amorphous InGaZnO4 of low density (4.75 g/cm³), Ga atom (bonded to 4 O; 2.41 Å from the defect) at interstitial H (charge -1; as a hydroxyl; nearest metals Ga at 2.4 Å, Zn at 2.5 Å, In at 2.5 Å, Zn at 3.0 Å and In at 3.0 Å) | HSE06 on r2SCAN geometries (remark: such values missed their lab check; a learned potential made the glass; it may ionize in a larger cell; metals trap two of the electrons, and in HSE06 such forms are almost never as stable as charge +1; the sign means little, as η is near 1) | ⁷¹Ga QCC (C_Q) -25.2 MHz
Ga₂O₃ in the amorphous phase, Ga atom (bonded to 5 O; 3.05 Å from the defect) at an O vacancy holding one H (charge +1; as H on metal; the missing O was bonded to 3 Ga; nearest metals Ga at 1.8 Å, Ga at 2.0 Å, Ga at 2.3 Å, Ga at 3.1 Å and Ga at 3.2 Å) | HSE06 on r2SCAN geometries (remark: such values missed their lab check; a learned potential made the glass) | ⁷¹Ga QCC (C_Q) -13.5 MHz